DFT results

hydroxylated wz-ZnO(0001) with 5.6 bridging OH per nm², etch step *Zn + *OH + HF(g) + HF(g) → *Zn-F + HF(g) + H2O(g) (HF turning OH into H2O, with a second HF as the proton's relay), 1.08 nm² cell | r2SCAN+rVV10 (remark: the polar slab has an unscreened field) | length of the new Zn-F bond in the product 2.11 Å